Computed values

* ScMnSi, (100) surface slab, thickness: approx. 8 Å, indexing: ordered cell: SOGGA E_vac − EF 3.87 eV